rhombohedral KNbO3 (space group R3m), Ga substituting for Nb, 1 in 9
functional: DFT (LDA)
remark: doubtful: the moment doesn't fit the electron count, so bands are partly filled on this k-mesh
theoretical width of the largest electronic gap close to EF: 2.107 eV
theoretical energy separation between the highest filled and lowest empty states: 0.000 eV

Cd₂SSe (space group Pm, #6), neutral vacant Se site (site 2 of 3), supercell size: 24 atoms
functional: DFT-PBEsol
theoretical width of the largest electronic gap close to EF: 1.229 eV
theoretical energy separation between the highest filled and lowest empty states: 1.229 eV

NbCu₃SeTe₃ (space group R3m, #160), Cl incorporated on the Se sublattice, 1/4 substitution
functional: DFT-HSE06
theoretical width of the largest electronic gap close to EF: 1.347 eV
theoretical energy separation between the highest filled and lowest empty states: 0.000 eV

SnB2TiO6 (space group R-3)
functional: DFT-HSE06
theoretical width of the largest electronic gap close to EF: 3.169 eV
theoretical energy separation between the highest filled and lowest empty states: 3.169 eV

AlBAs2 (space group P-4m2)
functional: PBEsol+D3(BJ)
theoretical width of the largest electronic gap close to EF: 0.466 eV
theoretical energy separation between the highest filled and lowest empty states: 0.466 eV

Ga₄CaO₇ (space group C2/c, #15), Sn incorporated on the Ga sublattice (site 1 of 2), 1/8 substitution
functional: DFT-HSE06
theoretical width of the largest electronic gap close to EF: 3.839 eV
theoretical energy separation between the highest filled and lowest empty states: 0.000 eV

In2TeSe (space group P-3m1), neutral In interstitial, 32-atom cell
functional: HSE06+D3(BJ)
theoretical width of the largest electronic gap close to EF: 0.849 eV
theoretical energy separation between the highest filled and lowest empty states: 0.000 eV

CdCN₂ (cadmium cyanamide) (space group R-3m, #166), Sr incorporated on the Cd sublattice, 1/13 substitution
functional: CAM-B3LYP
theoretical width of the largest electronic gap close to EF: 6.654 eV
theoretical energy separation between the highest filled and lowest empty states: 6.654 eV